Computed values

Formula, Symmetry, Method, V/N [Å^3/atom]
Sc4Sn2N3, P-3m1, DFT-r2SCAN, 15
ScMo3N6, P6322, DFT-r2SCAN, 12
Na2CdO2 (sodium cadmium oxide), I4/mmm, DFT-r2SCAN, 15
Mg2HfV2O6 (magnesium hafnium vanadium oxide), Pnma, r2SCAN+U, 11
pyrochlore V2Y2O7, -, DFT-HSE06, 11
InTa4Te8 (indium tantalum telluride), R3m, DFT-r2SCAN, 28
Mg5P2ON6, Cmc2_1, r2SCAN+rVV10, 11
Zr5Pb4, P63/mcm, DFT-r2SCAN, 23